Computed values

compound  space group  case  method  remark  result
diamond cubic Si  Fd-3m  Sb on Si's site next to Se on Si's site, net spin 0 μB at charge +1 and 1 μB at charge 0  HISS  it has rearranged away from the named sites; from an extrapolated curve; such barriers missed their lab check, and real ones can be far lower  classical capture barrier from the configuration-coordinate curves (electron capture at charge +1) 0.03 eV
amorphous InGaZnO4 of low density (5.53 g/cm³)  -  Ga atom (neighbours O at 1.83, 1.85 and 1.93 Å; H at 1.55 Å; nearest metal Ga at 2.73 Å; 1.55 Å from the defect) at an O vacancy holding one H (charge +1; as H on metal; the missing O was bonded to 3 In and 1 Ga; nearest metals Ga at 1.9 Å, In at 2.5 Å, In at 2.5 Å, In at 2.6 Å and Ga at 3.3 Å)  LAK on r2SCAN geometries  such values missed their lab check; a learned potential made the glass  quadrupole coupling C_Q of ⁷¹Ga -27.8 MHz; field-gradient asymmetry η 0.56